Cl6KLaPu (space group P-31c) was studied in r2SCAN+rVV10, where its magnetic polarization J equals 0.24 T.